Calculated properties

formula, case, method, remark, result
rhenium cluster (n = 3) on a bare TaC(100) substrate, most stable three-dimensional or standing geometry, r2SCAN+rVV10, -, minimum Re-Re interatomic distance in the cluster 2.41 Å; min. distance to a surface carbon atom 2.11 Å; total Bader charge of the cluster -0.07 e; net Hirshfeld spin moment of the cluster 1.6 μB; adhesion energy relative to the free cluster frozen in its supported geometry (positive = bound) 8.44 eV
supported Re_2 cluster on 1L HfS2 (1T polytype), lowest-energy structure lying parallel to the surface, r2SCAN+rVV10, its magnetic state differs between methods; the flat form isn't level, minimum Re-Re interatomic distance in the cluster 2.47 Å; min. distance to a surface sulfur atom 2.29 Å; total Bader charge of the cluster 0.69 e; net Hirshfeld spin moment of the cluster 3.1 μB; adhesion energy relative to the free cluster frozen in its supported geometry (positive = bound) 5.17 eV
"Re_2/SiO2(101) (α-cristobalite, 2.4 OSiMe3 nm⁻², 2.4 OH nm⁻²)", most stable three-dimensional or standing geometry, r2SCAN+rVV10, may include a change of the surface itself; an atom lies within the surface, minimum Re-Re interatomic distance in the cluster 2.07 Å; min. distance to a surface oxygen atom 2.21 Å; total Bader charge of the cluster 0.14 e; net Hirshfeld spin moment of the cluster 1.9 μB; adhesion energy relative to the free cluster frozen in its supported geometry (positive = bound) 1.34 eV